Computed values

At the r²SCAN with the RPA's correction level, a neutral N vacancy in MgIn2N2 (space group R-3m) shows a RPA-corrected nitrogen vacancy formation energy of 0.90 eV.

At the r²SCAN with the RPA's correction level, V_N⁰ in wurtzite-derived Mg₂PN₃ shows a RPA-corrected nitrogen vacancy formation energy of 4.45 eV.